DFT results

DFT-PBEsol gives the tetragonal YNbO4(001) surface (space group I4_1/a) (5.4 Å thick) a surface energy of 0.9 J/m2.
optB88-vdW predicts that Zr substituting for Sc in ScNbAs (space group P4/nmm) (1 in 8) (remark: doubtful: it includes the strain energy of another functional's geometry) has a substitution energy of 0.1 eV.
DFT-HSE06 predicts that the orthorhombic GaAlNAs(110) surface (space group P222_1) (7.1 Å thick) has a calculated band gap of 1.4 eV.
DFT-r2SCAN predicts that the (110) surface of Ir4Rh5Ni (space group P4/mmm) (3.8 Å film) has a density of states within about 0.2 eV of the Fermi level of 1.446 states/eV per atom, a spin polarisation near the Fermi level of -32.47 % and a largest spin moment on one atom of 0.875 μB.
DFT-PBEsol gives Cd at the Al position in cubic Cu3Al (space group Pm-3n) (site fraction 1/8) a density of states within about 0.4 eV of the Fermi level of 0.298 states/eV per atom.
DFT-PBEsol predicts that a neutral Ni-on-Pt antisite defect in tetragonal MgPt2Ni (space group P4/mmm) (32-atom supercell) has a density of states within about 0.4 eV of the Fermi level of 0.967 states/eV per atom, a spin polarisation near the Fermi level of -16.63 %, a net spin moment of the cell of 6.445 μB and a largest spin moment on one atom of 0.521 μB.
DFT-r2SCAN predicts that orthorhombic Au8In2Ge (space group Immm) has a density of states within about 0.4 eV of the Fermi level of 0.310 states/eV per atom.
MACE-MPA-0 (machine-learned potential) gives a neutral Mo-on-Se antisite defect (site 3 of 5) in trigonal ordered MoS0.5Se1.25Te0.25 (space group P3m1) (36-atom cell, μi = μi(pure element)) (remark: doubtful: it includes the strain energy of another functional's geometry) a defect formation energy of 3.9 eV.
vdW-DF3-opt2 predicts that Si at the Al position (3-fold site) in triclinic La3Al2I2 (space group P-1) (site fraction 1/8) has a density of states within about 0.4 eV of the Fermi level of 0.669 states/eV per atom.
DFT-r2SCAN predicts that tetragonal RuIr2Cu2Al4 (space group I-4m2) has a density of states within about 0.2 eV of the Fermi level of 0.693 states/eV per atom.
PET-OMAD-S (machine-learned potential) gives Ge at the Si position in tetragonal NbNiSi (space group P4/nmm) (site fraction 1/8) a substitution energy of 0.7 eV.
PET-OMAD-S (machine-learned potential) gives a neutral Ti vacancy in tetragonal TiNbSn4 (space group I4/mcm) (24-atom cell, μi = μi(pure element)) a defect formation energy of 1.7 eV.
OFR2 predicts that a neutral Au interstitial in tetragonal MgAu5Bi (space group P4/mmm) (28-atom cell, μi = μi(pure element)) (remark: doubtful: it includes the strain energy of another functional's geometry) has a defect formation energy of -0.3 eV.
N12-SX predicts that the orthorhombic SnGe2Se2Te(110) surface (space group Cmc2_1) (11.4 Å thick) has a calculated band gap of 1.4 eV.
DFT-r2SCAN predicts that MnFeNi2 (space group Pmmm) (remark: not the ground state) has a net moment of 1.9 μB/atom.
optB86b-vdW+U predicts that Li at the Si position in orthorhombic CuSiO3 (space group Pmma) (12.5% Li-doped) (remark: not the ground state) has a net spin moment of the cell of 7.083 μB and a largest spin moment on one atom of 0.769 μB.
HISS gives the monoclinic K2CdCl4(100) surface (space group C2/m) (22.9 Å thick) a calculated band gap of 5.7 eV.
DFT-PBEsol predicts that the (110) surface of ZrTaIr2 (space group P4/mmm) (10.5 Å film) has a work function of 4.2 eV.
DFT (LDA) predicts that the orthorhombic YAl(001) surface (space group Cmcm) (6.6 Å thick) (remark: doubtful: it includes the strain energy of another functional's geometry) has a surface energy of 1.3 J/m2.
SOGGA predicts that the tetragonal Zr4CoPt(100) surface (space group I422) (13.0 Å thick) has a work function of 3.0 eV.
DFT-r2SCAN predicts that orthorhombic Rh2AgZn3 (space group Cmmm) has a density of states within about 0.4 eV of the Fermi level of 0.214 states/eV per atom.
DFT-r2SCAN predicts that Sb at the Bi position in a sheet of MgZnBi (site fraction 1/8) (remark: doubtful) has a work function of 4.1 eV.
DFT-PBEsol gives Te at the Cl position (site 1 of 2) in monoclinic Cs4AuHCl2 (space group P2/m) (site fraction 1/8) a substitution energy of 3.3 eV.
DFT-PBEsol predicts that V substituting for Si (site 2 of 4) in SiO2 (space group P1) (1 in 16) has a calculated widest gap near the Fermi level of 3.341 eV and a calculated gap between filled and empty levels of 0.220 eV. Experiment gives undoped SiO2 (phase not stated) a band gap of 9.0 eV (indirect).